First-principles data

[r2SCAN] CuVO3 (R3c): net moment = 0.00 μB/atom
[r2SCAN] PaPtP (Cc): net moment = 0.00 μB/atom
[r2SCAN+rVV10] Li2ZrCl6 (P-31m): net moment = 0.00 μB/atom
[r2SCAN] Li3NbO4 (C2): net moment = 0.00 μB/atom
[r2SCAN+rVV10] PbBr2 (C2/m): net moment = 0.00 μB/atom
[r2SCAN+rVV10] CsY(TeO3)2 (P-3): net moment = 0.00 μB/atom
[r2SCAN] Ge3Se2Br2 (P21): net moment = 0.00 μB/atom
[r2SCAN+rVV10] BaLaON (Cc): net moment = 0.00 μB/atom